Calculated properties

## Si(100)-(2×1), with one F on each dimer atom, etch step (*Si)SiF3 + F(g) → *Si• + SiF4(g) (F• breaking the last Si-Si back bond; once the site has reacted with 2 F2), 1.18 nm² cell
RPBE//r2SCAN+rVV10 results
remark: not checked against measurements
reaction energy (from the separated reactants to the separated products): -5.11 eV

## NH$_{3}$(ads) → NH$_{2}$(ads) + H(ads) on MeCp-covered Ir(111) (1.2 MeCp/nm²), 1.61 nm² cell
RPBE//rev-vdW-DF2 results
remark: not checked against measurements
reaction energy (each species adsorbed separately): 0.48 eV